Calculated properties

crystal  symmetry  system  functional  remark  result  lab value
BaSrHf2O6  No. 146  [0001]–[11-20] shear strain: +1.5%  hybrid DFT (HSE06)  -  computed direct gap Eg,dir 6.132 eV  -
Mo3B4  Immm  -  MS2  -  computed bandgap energy 0.00 eV  -
Zn2Y  P6/mmm  -  DFT-PBEsol  -  product of resistivity and electron mean free path, averaged over directions 10.41 10⁻¹⁶ Ω m²; basal-plane ρλ 13.98 10⁻¹⁶ Ω m²; bulk resistivity × MFP, c direction 6.895 10⁻¹⁶ Ω m²; ν_VRH 0.257; polycrystalline P-wave velocity 4.617 km/s; vt (polycrystal) 2.639 km/s  -
InScGe2O7  No. 5  -  hybrid DFT (HSE06)  -  softest optical mode frequency at q = 0 (negative if unstable) 68.03 cm-1  -
Pt6AlGe  I-42m  -  DFT-PBEsol  -  formation enthalpy -0.53 eV/atom  -
NaAgO2  No. 12  -  MACE-MPA-0 (machine-learned potential)  -  formation enthalpy -0.81 eV/atom  -
orthorhombic perovskite lanthanum gallate  -  (001) biaxial strain, ε = +1.5%  r2SCAN+D4  -  static εr 27.5  unstrained LaGaO3 (distorted perovskite, Pnma): static permittivity = 25
Y2N  No. 166  -  rVV10  -  softest optical mode frequency at q = 0 (negative if unstable) 35.86 cm-1  -
BeCu2GeSeS3  Cm  -  PET-OMAD-S (machine-learned potential)  -  vt (polycrystal) 2.886 km/s; Debye temperature from elastic constants 369.4 K  -
LiZnAsO4  I-4  -  DFT (r2SCAN)  -  formation enthalpy -1.74 eV/atom  -
AuCu5  P4/mmm  -  DFT (r2SCAN)  -  bulk resistivity × MFP, c direction 8.195 10⁻¹⁶ Ω m²  -
Sr2GeAl7  P-4m2  -  DFT-PBEsol  -  computed bandgap energy 0.00 eV  -
Ti3W5  I-4m2  -  DFT (r2SCAN)  -  mean density of states in a window of roughly ±0.2 eV centred on EF 1.023 states/eV per atom  -
Ge3SSeTe4  P3m1  on the lattice of Hf3SSeTe4  BEEF-vdW  -  computed bandgap energy 0.00 eV  -
RhZr2  No. 140  -  PET-OMAD-S (machine-learned potential)  -  volume 19.2 A^3/atom  -
Na2CaZnF6  No. 225  -  hybrid DFT (HSE06)  doubtful  directional harmonic mean hole mass ⟨1/mh*⟩⁻¹ 1.760 mₑ  -
Ir6Ge2Si  No. 174  -  DFT (r2SCAN)  -  mean density of states in a window of roughly ±0.2 eV centred on EF 0.910 states/eV per atom  -
infinite-layer SrCuO2  -  (001) biaxial strain, ε = +1.6%  PET-OMAD-S (machine-learned potential)  -  energy difference ΔE with respect to the unstrained lattice 7.044 meV per atom; avg. in-plane stress (+ = tension) 5.322 GPa  -
LiSrRhF6  No. 149  -  PET-MAD-S 1.6 (machine-learned potential)  -  formation enthalpy -2.97 eV/atom  -
Lu2AsO2  I4/mmm  -  DFT (LDA)  -  formation enthalpy -2.87 eV/atom  -
LaCoH6  No. 166  (0001) biaxial strain, ε = -1%  hybrid DFT (HSE06)  -  computed direct gap Eg,dir 3.428 eV  -
rhombohedral LaCuO3  -  -  PBEsol+DMFT  -  long-time d-shell moment in the paramagnet (maximum over sites) 0.106 μ_B; max. d-shell μ_inst 0.941 μ_B; quasiparticle mass enhancement 1.319  -
MgScSn2  No. 123  -  r2SCAN+D3(BJ)-ATM  -  volume 22.3 A^3/atom  -
TiCu2Sb  No. 123  -  PET-OMAD-S (machine-learned potential)  -  volume 15.0 A^3/atom  -
CuAu-I GaAlAs2  -  at a pressure of 8 GPa  SCAN+rVV10  -  computed bandgap energy 1.51 eV  -
Cu3TaS3Te  R3m  -  DFT-PBEsol  -  static εr 7.7  -
thortveitite (scandium disilicate)  No. 12  (100) biaxial strain, ε = -1.5%  PET-OMat-S (machine-learned potential)  -  energy difference ΔE with respect to the unstrained lattice 4.083 meV per atom; avg. in-plane stress (+ = tension) -3.703 GPa  -
Ba4BiTe2Br  No. 139  -  optB88-vdW  -  volume 42.8 A^3/atom  -
WPt3  No. 221  with the lattice vectors of WNi3  r2SCAN+SOC  -  mean density of states in a window of roughly ±0.2 eV centred on EF 0.966 states/eV per atom  -
Cs2RbKI4  No. 65  -  DFT (LDA)  -  average electron effective mass 0.30 mₑ  -
Y3SbBi2  No. 164  -  r2SCAN+SOC  -  formation enthalpy -1.22 eV/atom  -
TaRuCo  No. 194  uniaxial strain ∥ [0001]: +1.5%  hybrid DFT (HSE06)  -  volume 13.5 A^3/atom  -